Calculated properties

formula  functional  remark  energy of a form that breaks surface bonds, relative to the lowest intact form [eV]
Ru_6/θ-TaN(0001):NH (1 ML, on the next N sites)  DFT-PBEsol  an idealized termination; the same calculation in r2SCAN+rVV10 missed its lab check; reactions weren't searched for, so a lower one may exist  -2.51
Mn_6 supported on CH3-passivated Si(111), every top-layer Si atom capped by a single CH3  r2SCAN+rVV10  this method missed its lab check; reactions weren't searched for, so a lower one may exist  -4.34